First-principles data

Task: estimate the DFT-r2SCAN result for Zr9C4O2(001) (C2/m).
Answer: surface formation energy 2.02 J/m2

Q: What does r²SCAN+rVV10 give for Cr2Ti3Ge3(10-10) (P6_3/mcm) (spin-unpolarized)?
A: The surface formation energy is 2.22 J/m2.

Task: estimate the DFT-r2SCAN result for the (10-13) surface of GdAl2Si2 (P-3m1).
Answer: surface formation energy 0.91 J/m2

Task: estimate the DFT-r2SCAN result for Al4Ag8Pr(100) (I4/mmm).
Answer: surface formation energy 1.13 J/m2

Task: estimate the r²SCAN+rVV10 result for the (111) surface of Au2GeSe2S (Cmc21).
Answer: surface formation energy 0.22 J/m2

Q: What does DFT-r2SCAN give for GaInMgTe4(110) (I-4) (remark: may be polar)?
A: The surface formation energy is 0.45 J/m2.

Q: What does DFT-r2SCAN give for Al11Sc12BiN24(11-1) (Pm)?
A: The surface formation energy is 1.57 J/m2.

Q: What does DFT-r2SCAN give for BiSn2Sr5(001) (I4/mcm)?
A: The surface formation energy is 0.52 J/m2.